[r2SCAN] Ti₃AsSe₃(11-20) surface (P6₃/m), 9.8 Å film: density of states within about 0.2 eV of the Fermi level = 0.538 states/eV per atom
[PBEsol] BaPdGe₃, slab cut parallel to the (100) plane, about 9 Å thick, with Rh for the outermost Pd: density of states within about 0.2 eV of the Fermi level = 0.621 states/eV per atom
[PBEsol] B2 PtAl: density of states within about 0.2 eV of the Fermi level = 0.336 states/eV per atom, mean Fermi velocity = 9.252 10⁵ m/s
[LDA] SrAu₃ (R-3m): density of states within about 0.2 eV of the Fermi level = 0.326 states/eV per atom, mean Fermi velocity = 8.026 10⁵ m/s
[HISS] Y₃Cu₄Si₂ (C2/m): density of states within about 0.2 eV of the Fermi level = 0.282 states/eV per atom
[r2SCAN+rVV10] Ti4FeNi (P4/mmm): density of states within about 0.2 eV of the Fermi level = 0.812 states/eV per atom
[HSE06] Sc₄RhNi₂ (R-3m): density of states within about 0.2 eV of the Fermi level = 0.382 states/eV per atom
[optB88-vdW] ScAg₈ (I4/mmm): density of states within about 0.2 eV of the Fermi level = 0.481 states/eV per atom
[LDA] LaRuGe(100) surface (P4/nmm), 8.6 Å film: density of states within about 0.2 eV of the Fermi level = 0.668 states/eV per atom
[HSE06] Hf₂FeIn(110) surface (P4/mmm), 6.4 Å film (remark: doubtful): density of states within about 0.2 eV of the Fermi level = 0.658 states/eV per atom
[optB88-vdW] NaZrS₂(11-20) surface (R-3m), 7.2 Å film: density of states within about 0.2 eV of the Fermi level = 0.391 states/eV per atom
[HISS] Nb₃Pd₂(101) surface (I4/mmm), 8.3 Å film: density of states within about 0.2 eV of the Fermi level = 0.649 states/eV per atom
[r2SCAN] Ti₆CoSe₂(10-10) surface (P-62m), 5.9 Å film: density of states within about 0.2 eV of the Fermi level = 1.373 states/eV per atom
[r2SCAN] BaAuO₂(11-20) surface (R-3m), 10.4 Å film: density of states within about 0.2 eV of the Fermi level = 1.615 states/eV per atom
[r2SCAN] MoNi₈(100) surface (I4/mmm), 11.2 Å film (remark: doubtful: the cells may be in different spin or electronic states, so their differences needn't come from the stated change): density of states within about 0.2 eV of the Fermi level = 1.560 states/eV per atom
[PBEsol] Sr₄ZnIn(110) surface (P4/mmm), 8.4 Å film: density of states within about 0.2 eV of the Fermi level = 0.875 states/eV per atom
[r2SCAN] hexagonal trinickel nitride(11-20) surface, 11.4 Å film: density of states within about 0.2 eV of the Fermi level = 0.649 states/eV per atom
[PBEsol] TiSi (Cmmm), (010) surface, 6.2 Å film: density of states within about 0.2 eV of the Fermi level = 0.780 states/eV per atom
[MS-PBEl] IrNi₃Se₈ (P-3m1), two-dimensional structure, 1 layer: density of states within about 0.2 eV of the Fermi level = 0.512 states/eV per atom
[LDA] SrAgAl₂Si(100) surface (Imm2), 8.4 Å film: density of states within about 0.2 eV of the Fermi level = 0.440 states/eV per atom
[vdW-DF3-opt2] Ba₂La₄As₃N₂(101) surface (I4/mmm), 9.5 Å film: density of states within about 0.2 eV of the Fermi level = 0.618 states/eV per atom
[r2SCAN] TiCoNi₂Al₂(010) surface (Cmmm), 6.2 Å film: density of states within about 0.2 eV of the Fermi level = 0.588 states/eV per atom
[rMS-RPBEl] TaWS₃Se (Cm), two-dimensional structure, 3 layers: density of states within about 0.2 eV of the Fermi level = 0.464 states/eV per atom
[HSE06] Hf₄ZrC₂N₃ (I4mm): density of states within about 0.2 eV of the Fermi level = 0.204 states/eV per atom